First-principles data

## aluminum nitride (AlN), interstitial oxygen atom, net spin 1 μB at charge +1 and 0 μB at charge 0
r²SCAN results
remark: the same atoms are lower as another defect; other motions may carry the capture; from an extrapolated curve; such barriers missed their lab check, and real ones can be far lower
activation barrier for capture of an electron at charge +1, Marcus model: 2.01 eV

## α-cristobalite SiO2(101) with 4.9 single silanols per nm², band of the Si-O stretch of OH bonded to Si (mixed with the bend of OH bonded to Si; motion of the slab's own bonds; 6 modes per cell) at the reacting site after the step Hf-O-H* + TiCl4 → Hf-O-TiCl3* + HCl (earlier: HfCl4 binds at O-H and loses Cl as HCl, then H2O replaces the grafted group's Cl with OH, releasing HCl (three times)), 1.6 nm² cell
PBEsol results
remark: not checked against measurements; the product may have lower forms
absolute IR intensity A per cell (E-field perpendicular to the surface): 180 km/mol

## Si2ON2 (Cmc2_1), substitutional chromium on the silicon site, with the pure elements as reservoirs
HSE06 results
remark: a hybrid suits this metal reservoir poorly; not checked against measurements
energetically most favorable charge state, Fermi level halfway between VBM and CBM: -1 e

## NiSi2 (Fm-3m), randomly placed F atoms on Si sites, 5.8 per 100 lattice sites, or 9% of the Si sites, atoms at rest, averaged over directions
LDA + Kubo-Greenwood on PBEsol geometries results
remark: many defects may have changed form on relaxing; not fully relaxed
ρ_res: 130 μΩ-cm
specific residual resistivity of the defects ρ_0/c: 22 μΩ cm per % of sites

## one N atom on free-standing graphene with a divacancy whose 4 rim atoms each carry one H, at the transition state for passing through
r2SCAN+rVV10 results
wavenumber of the guest's highest vibration in the harmonic approximation (sheet immobilised): 757 cm^-1
2nd highest harmonic vibrational frequency of the guest (sheet fixed): 419 cm^-1
harmonic wavenumber of the guest with the sheet held still, 3rd highest mode, negative if imaginary: -240 cm^-1

## amorphous mixed oxide of indium, gallium and zinc in the atomic proportions 3:1:2, O atom (of a hydroxyl; neighbours Zn at 2.08 Å (which has 5 O), In at 2.16 Å (6 O); H at 0.976 Å; 0.98 Å from the defect) at interstitial H (charge +1; as a hydroxyl; nearest metals In at 2.4 Å, In at 2.4 Å, Ga at 2.4 Å, Zn at 2.6 Å and Zn at 3.2 Å)
r2SCAN with a full core hole results
remark: such values missed their lab check; a learned potential made the glass
O K-edge absorption onset shift relative to the same atom without the defect: 2.09 eV
E_centroid(with defect) − E_centroid(without defect) for the same atom's O K-edge absorption: 0.65 eV

## bixbyite In2O3 (Ia-3), vacancy–fluorine complex (V_In–F_i), on the In site with 6 O neighbours at a mean 2.19 Å, net spin 2 μB at charge 0 and 1 μB at charge -1
HSE06 + one-dimensional multiphonon theory results
remark: the same atoms are lower as another defect; one charge is never the lowest (negative U); other routes probably dominate; such values missed their lab check badly, and real capture can be far faster
direct multiphonon electron capture cross-section at room temperature, charge state 0: 9.5e-20 cm²
direct multiphonon electron capture cross-section at 150 K, charge state 0: 2e-21 cm²
direct multiphonon electron capture cross-section at 450 K, charge state 0: 4.8e-19 cm²
electron capture coefficient C_n at room temperature by direct multiphonon capture, initial charge state 0: 2.4e-12 cm³/s
local Arrhenius activation energy of the electron-capture cross-section σ_n at about 300 K, trap charge 0 before capture: 0.12 eV

## monoclinic HfO2(001) hydroxylated to 7.6 bridging OH nm⁻², ordered monolayer of the silanetriol C8H20O3Si (O-H* + R-Si(OH)3 → O-Si(OH)2R* + H2O, R = octyl), 3.79 molecules per nm², 1 per cell
r2SCAN+rVV10 on rev-vdW-DF2 geometries results
remark: not checked against measurements; the silanes aren't cross-linked
energy of reaction per attached molecule starting from the unfunctionalised substrate and the gas (negative if downhill): -1.74 eV